DD-PBE0 + transition-state theory with r2SCAN prefactors run on V_O in low-density a-InGaZnO₄ (5.24 g/cm³), 168-atom sample no. 8 (remark: a learned potential made the glass; not checked against measurements) finished: log10 of the defect's diffusivity in cm²/s (charge +2, at 100 °C) = -24.3, log10 of the defect's diffusivity in cm²/s (charge +2, at 200 °C) = -19.4, log10 of the defect's diffusivity in cm²/s (charge +2, at 300 °C) = -16.2, log10 of the defect's diffusivity in cm²/s (charge +2, at 400 °C) = -14.0